CH3C(N)CH2O/Cu(111) / rev-vdW-DF2 / net adsorbate charge (Bader partitioning of the electron density): -1.02 e / ΔΦ upon adsorption (1 adsorbate per 0.9 nm²): -0.98 eV / maximum harmonic vibrational wavenumber of the adsorbate: 3037 1/cm
SiHCl3 adsorption complex on OH-covered amorphous InGaZnO4, with 6.9 OH groups/nm², adsorbed without dissociation, 0.86/nm² / r²SCAN+rVV10 (remark: one small patch, and a learned potential made the glass; the surface is metastable, as it has a lower form; at best metastable, as a reacted form is lower in r2SCAN+rVV10; a bond of the surface opens) / Bader net charge on the adsorbed molecule or its fragments: 0.09 e / vacuum energy level shift on adsorption: 0.60 eV
CH4 precursor or reactant on an unpassivated α-MoO3(010) surface, adsorbed without dissociation, 0.77/nm² / r²SCAN+rVV10 / Bader net charge on the adsorbed molecule or its fragments: 0.01 e / vacuum energy level shift on adsorption: -0.07 eV
Mo(HN(CH3)2)(N(CH3)2)N adsorbed on Mo/N-terminated β-Mo2N(001) / rev-vdW-DF2 / net adsorbate charge (Bader partitioning of the electron density): -0.55 e / ΔΦ upon adsorption (1 adsorbate per 1.08 nm²): -1.38 eV / maximum harmonic vibrational wavenumber of the adsorbate: 3325 1/cm